## LaI<sub>3</sub> (Cmcm, no. 63)
r²SCAN+rVV10 results
hole effective mass along c: 0.31 m₀
m<sub>h</sub>* along b: 1.7 m₀
m*<sub>h</sub>,a: 1.9 m₀

## Pd5Cu3 (Cmmm)
r2SCAN results
first-neighbor distance r(Pd–Cu): 2.60 Å
minimum Pd–Pd interatomic distance: 2.68 Å

## TiV<sub>3</sub>(PO<sub>4</sub>)<sub>6</sub> (R3, no. 146)
HSE06 results
maximum absolute local magnetic moment on V (atomic-sphere integration): 0.80 μB

## GdGeSbO<sub>6</sub> (P312, no. 149)
r2SCAN results
per-atom electron population of the occupied O(2p) states: 5.0
O 2p-band center vs. VBM (occupied states): -2.00 eV

## C12H32CuF2N4O4 (P-1)
r²SCAN+rVV10 results
conduction-band density-of-states effective mass: 13 m₀
conduction band effective density of states N<sub>c</sub> at room temperature: 1.1e+21 per cm³
energy separation to the next conduction band of the same spin: 2.50 eV
separation between the spin-up and spin-down conduction band minima: 2.49 eV
m<sub>h</sub>*: 36 m₀
valence band DOS mass: 9.7 m₀

## FeRuIrSi (F-43m, no. 216), 193Ir Mössbauer resonance
r2SCAN results
Ir IS vs. Ir metal: -0.46 mm/s
quadrupole splitting ΔE<sub>Q</sub> of Ir: 0.00 mm/s

## Ni<sub>2</sub>RuRh (Cm, no. 8)
r2SCAN results
plasma frequency: 4.97 eV
√⟨v_F²⟩: 3.36 ×10⁵ m/s
resistivity–mean free path product (ρλ): 7.37 ×10⁻¹⁶ Ω m²
smallest intraband plasma frequency: 2.76 eV
maximum plasma energy ħω_p: 5.97 eV
ρ<sub>0λ</sub> along the best axis: 5.33 ×10⁻¹⁶ Ω m²

## BaCd<sub>2</sub>SbP (P3m1, no. 156)
r²SCAN+rVV10 results
V/N: 28.7 Å³/atom